Q: What does r2SCAN give for ordered KTa0.5Nb2.5O8 in P1?
A: The ΔHf is -2.9 eV per atom.

Q: What does HSE06 give for CaZn2 in Imma (remark: doubtful: it includes the strain energy of another functional's geometry)?
A: The ΔHf is -0.3 eV per atom.
Experiment gives it a formation enthalpy of -22.5 kcal/mol, or -0.325 eV/atom (298 K).